{"formula": "bare α-Al2O3(0001)", "case": "recoil ejection of O from the surface, kick 50° from the outward normal at a random open azimuth to the O atom, which has 3 O-Al bonds to the surface and lies 0.14 Å below the highest atom, 1.37 nm² cell at 0 K", "xc": "r²SCAN", "remark": "on a coarse k-mesh that may miss the band edges", "theoretical slab band gap before the recoil [eV]": 5.41}
{"formula": "bare rutile SnO2(110)", "case": "recoil ejection of O from the surface, kick 25° from the outward normal at a random open azimuth to the O atom, which has 2 O-Sn bonds to the surface and is outermost, 1.29 nm² cell at 0 K", "xc": "r²SCAN", "remark": "on a coarse k-mesh that may miss the band edges", "theoretical slab band gap before the recoil [eV]": 1.42}
{"formula": "2×1-reconstructed Si0.5Ge0.5(100) with one H on each dimer atom, modified by H-to-F replacement at 4.9 per nm²", "case": "recoil ejection of F from the surface, kick along the outward normal to the F atom, which has 1 F-Si bond to the surface and is outermost, 1.22 nm² cell at 0 K", "xc": "r²SCAN", "remark": "on a coarse k-mesh that may miss the band edges", "theoretical slab band gap before the recoil [eV]": 0.64}